DFT results

Crystal  Symmetry  Functional  Result  expt.
C13H4F5N  P-1, #2  r2SCAN+rVV10 shifted to the HSE06 gap  refractive index at long wavelengths 1.95; electronic permittivity 3.79; refractive index at 589 nm 2.11; birefringence at long wavelengths 0.854; birefringence at 589 nm 1.066; onset of direct absorption at 1 per μm 2.57 eV  -
rutile SnO2  P42/mnm  r2SCAN shifted to the HSE06 gap  refractive index at long wavelengths 1.94; electronic permittivity 3.75; refractive index at 589 nm 1.98; birefringence at long wavelengths 0.079; birefringence at 589 nm 0.074; Abbe number 31  refractive index = 2 (at 589 nm), electronic permittivity = 4 (rutile, directional average), size of the birefringence = 0.097 (cassiterite (rutile), at 589 nm)
KErIn2Br6  R3  r2SCAN+rVV10 shifted to the HSE06 gap  refractive index at long wavelengths 1.97; electronic permittivity 3.86; refractive index at 589 nm 2.05; birefringence at long wavelengths 0.038; birefringence at 589 nm 0.044; Abbe number 16  -
BaSe2 (barium selenide)  C2/c, #15  r2SCAN+rVV10 shifted to the HSE06 gap  refractive index at long wavelengths 2.51; electronic permittivity 6.32; refractive index at 589 nm 3.21; birefringence at long wavelengths 0.848; birefringence at 589 nm 1.903; onset of direct absorption at 1 per μm 1.97 eV  -
Fr2KNiF6 (francium potassium nickel fluoride)  I4/mmm, #139  r2SCAN+U shifted to the HSE06 gap  refractive index at long wavelengths 1.59; electronic permittivity 2.52; refractive index at 589 nm 1.61; birefringence at long wavelengths 0.059; birefringence at 589 nm 0.067; Abbe number 45  -
C4H5LiO6  P21, #4  r2SCAN+rVV10 shifted to the HSE06 gap  refractive index at long wavelengths 1.56; electronic permittivity 2.43; refractive index at 589 nm 1.57; birefringence at long wavelengths 0.125; birefringence at 589 nm 0.132; Abbe number 64  -
Bi2MgPtO6  P21/c  r2SCAN shifted to the HSE06 gap  refractive index at long wavelengths 2.48; electronic permittivity 6.15; refractive index at 589 nm 2.61; birefringence at long wavelengths 0.156; birefringence at 589 nm 0.195; Abbe number 14  -
Tl2S (thallium sulfide)  P31m, #157  r2SCAN+rVV10 shifted to the HSE06 gap  refractive index at long wavelengths 3.43; electronic permittivity 11.8; refractive index at 589 nm 4.46; birefringence at long wavelengths 0.132; birefringence at 589 nm 0.834; onset of direct absorption at 1 per μm 1.60 eV  -
Al2Se5  C2/m  r2SCAN+rVV10 shifted to the HSE06 gap  refractive index at long wavelengths 2.90; electronic permittivity 8.40; refractive index at 589 nm 3.36; birefringence at long wavelengths 0.974; birefringence at 589 nm 1.591; onset of direct absorption at 1 per μm 2.57 eV  -
VO2F  P1  r2SCAN shifted to the HSE06 gap  refractive index at long wavelengths 2.17; electronic permittivity 4.72; refractive index at 589 nm 2.29; birefringence at long wavelengths 0.401; birefringence at 589 nm 0.471; Abbe number 13  -
Cl1 H3 O5  P21/c, #14  r2SCAN+rVV10 shifted to the HSE06 gap  refractive index at long wavelengths 1.57; electronic permittivity 2.47; refractive index at 589 nm 1.58; birefringence at long wavelengths 0.037; birefringence at 589 nm 0.038; Abbe number 80  -
Mg1 O5 Se2  Pbcn, #60  r2SCAN shifted to the HSE06 gap  refractive index at long wavelengths 1.90; electronic permittivity 3.61; refractive index at 589 nm 1.94; birefringence at long wavelengths 0.078; birefringence at 589 nm 0.078; Abbe number 30  -